Al3Sc in Pm-3m, randomly placed Mg atoms on Al sites, 12.0 per 100 lattice sites, or 16% of the Al sites / r²SCAN on PBEsol geometries / rough proportion of the projected density of states (PDOS) at the Fermi energy due to scandium: 73 % / rough proportion of the projected density of states (PDOS) at the Fermi energy due to aluminum: 23 % / rough proportion of the projected density of states (PDOS) at the Fermi energy due to magnesium: 4 %